{"formula": "4H-silicon carbide", "case": "N-S pair (N_C–S_C), 4H polytype, charge 0, spin 1/2, on the hexagonal site of C and the quasi-cubic site of C, about Cs symmetry, nucleus: C with 4 Si at 1.88 to 1.89 Å, 3.56 Å from the atom with the most spin, mean of 2 alike", "xc": "r2SCAN on HSE06 geometries", "remark": "probably depends on the cell's size; in a test radical the isotropic part was over 25% off the all-electron value", "isotropic ¹³C hyperfine coupling constant [MHz]": 26.4, "b(¹³C) (where A∥ = a + 2b) [MHz]": 0.25}
{"formula": "diamond (carbon)", "case": "Al-Mg pair (Al_C–Mg_C), charge +1, spin 1, about C3v symmetry, nucleus: C with 4 C at 1.51 to 1.55 Å, 1.51 Å from the atom with the most spin, mean of 6 alike", "xc": "HSE06 hybrid DFT", "isotropic ¹³C hyperfine coupling constant [MHz]": -5.20, "b(¹³C) (where A∥ = a + 2b) [MHz]": 1.48, "net spin within the atom's Voronoi cell [electrons]": 0.011, "s-orbital spin population in the atom's PAW sphere [electrons]": -0.001, "local p-channel spin population (PAW-sphere projection) [electrons]": 0.002}